Simulation summary

Compound & Symmetry & Case & Theory & Surface energy [J/m2] \\
\hline
Zr8N2O(010) slab & C2/m, #12 & 11.5 Å film & MACE-MPA-0 (machine-learned potential) & 1.88 \\